Computed values

formula, system, functional, remark, result
alpha-Al2O3, "C-Ga pair (C_Al–Ga_Al), charge +3, spin 1, about C1 symmetry, nucleus: Al with 6 O at 1.83 to 2.00 Å, 3.26 Å from the atom with the most spin", PBEsol on HSE06 geometries, "the sign means little, as η is near 1", ²⁷Al quadrupolar coupling constant -3.78 MHz
w-AlN, "Li atom occupying an Al lattice site, charge 0, spin 1, about Cs symmetry, nucleus: Al with 4 N at 1.87 to 1.91 Å, 1.89 Å from the atom with the most spin, mean of 2 alike", DD-PBE0 on HSE06 geometries, -, ²⁷Al quadrupolar coupling constant 5.22 MHz; spin-up minus spin-down electron count in the atom's Voronoi cell -0.003 electrons